| Formula | System | Method | Remark | Change on doping in the vacuum-level step (polarization's positive face minus polarization's negative face) [eV] |
|---|---|---|---|---|
| free-standing (001) slab of polar orthorhombic (Pca21) ZrO2 with 6 cation layers | polar axis c, 1×2 cell, with 2 × (OH⁻ added on the positive face and H⁺ added on the negative face), doped with 1 Al for Zr and 1 interstitial H per 53 Å² cell, dopants in the middle layers | r2SCAN on r2SCAN+rVV10 geometries | not checked against measurements; sensitive to the arrangement of H; its sign can depend on which middle layer the dopants took | 0.14 |